DFT results

Compound & System & Theory & Remark & Result \\
\hline
P21/c Hf$_{0.5}$Zr$_{0.5}$O$_{2}$ with 6.25% of the cations replaced by Sn & in-plane cell vectors of the polar phase's (001) plane scaled by +2% biaxial strain, own orientation of lowest energy, one special quasi-random Hf$_{15}$Zr$_{15}$Sn$_{2}$O$_{64}$ cell & r2SCAN & not checked against measurements & ε$_{r}$^S (static, mean) 18.9; static permittivity normal to the film at fixed strain, with its long axis in the film's plane and its twofold axis in the film's plane 21.6; mean electronic dielectric constant 4.67; lowest principal static κ at fixed strain 15.7; intermediate principal static dielectric constant at constant strain 19.3; maximum principal value of the clamped static dielectric tensor (constant strain) 21.7 \\
MgCu2-type ScAl$_{2}$ & - & rev-vdW-DF2 & - & top of the phonon spectrum, neglecting LO/TO splitting 461 cm-1; zero-point vibrational energy (ZPVE) 0.042 eV/atom; molar vibrational entropy at 298 K (per mole of formula units) 76.7 J/(mol K) \\
one carbon atom introduced into the amorphous Ru$_{50}$Ta$_{50}$ structure & in one cell, at the highest saddle of the easiest endless path, with nearby atoms Ta 2.07, Ta 2.12, Ta 2.17, Ta 2.19, Ru 2.20 Å away, without zero-point energy & PBEsol on rescaled r²SCAN geometries & not checked against measurements; for H in metallic glasses such barriers are mostly above the measured ones; a learned potential made the glass & activation energy of permeation (per atom, from diamond) 0.87 eV; diffusivity activation energy (E$_{a}$) 1.72 eV \\
Si dangling bond (backed by three Si) with added OH near the interface of Al2O3 on Si(001) & at a depth of 0.9 Å in Si, measured from interface 1 between its upper (001) face and Al$_{2}$O$_{3}$ & r2SCAN & one site in one model; the site was built around H, so may be tight; a lower structure may be missing; the passivant also bonds to other atoms; not checked against measurements & OH-radical binding energy (bound if >0), q = 0 before and after binding 4.61 eV; binding energy (positive if bound) relative to a free OH radical (Fermi level at the VBM of Si) 4.61 eV; binding energy (positive if bound) relative to a free OH radical (Fermi level at mid-gap of Si) 4.61 eV; binding energy (positive if bound) relative to a free OH radical (Fermi level at the CBM of Si) 4.23 eV \\